DFT results

compound	space group	case	functional	remark	result
HfTaCSi	R3m	-	r2SCAN	-	density of states within about 0.2 eV of the Fermi level 0.612 states/eV per atom; mean Fermi velocity 4.185 10⁵ m/s
NiPdCo2Ru4	Amm2	-	HSE06	-	density of states within about 0.2 eV of the Fermi level 0.427 states/eV per atom; spin polarisation near the Fermi level 7.98 %; largest spin moment on one atom 2.238 μB
B19 RhMo	-	under biaxial strain of +2% in the (100) plane	WC	-	density of states within about 0.2 eV of the Fermi level 0.866 states/eV per atom; mean Fermi velocity 4.548 10⁵ m/s
In8Zn	I4/mmm	-	r2SCAN	doubtful	density of states within about 0.2 eV of the Fermi level 0.382 states/eV per atom
MgLaCa	I4mm	-	HSE06	-	density of states within about 0.2 eV of the Fermi level 0.815 states/eV per atom; mean Fermi velocity 3.492 10⁵ m/s
MoSrCO2	P4/mmm	-	optB88-vdW	doubtful	density of states within about 0.2 eV of the Fermi level 0.480 states/eV per atom
HgSn4Se5	I4/mmm	lattice fixed to that of Pb4HgSe5	r2SCAN	-	density of states within about 0.2 eV of the Fermi level 0.250 states/eV per atom
SnInMgSb	P4mm	under uniaxial strain of +0.75% in the [001] direction	r2SCAN	doubtful	density of states within about 0.2 eV of the Fermi level 0.360 states/eV per atom; mean Fermi velocity 10.07 10⁵ m/s
Ni5Mn	Cmmm	-	r2SCAN	-	density of states within about 0.2 eV of the Fermi level 0.630 states/eV per atom; spin polarisation near the Fermi level -55.59 %; largest spin moment on one atom 3.544 μB
Hf2NbSe3Te3	P3m1	-2% biaxial strain in the (0001) plane	r²SCAN+rVV10	-	density of states within about 0.2 eV of the Fermi level 0.404 states/eV per atom; energy relative to the unstrained cell 9.018 meV/atom; mean in-plane stress, positive in tension -2.770 GPa
V3Ru2	P4/mmm	-2% biaxial strain in the (110) plane	WC	-	density of states within about 0.2 eV of the Fermi level 1.090 states/eV per atom
Ni3N2	R-3c	lattice fixed to that of Cr3N2	PBEsol	-	density of states within about 0.2 eV of the Fermi level 1.140 states/eV per atom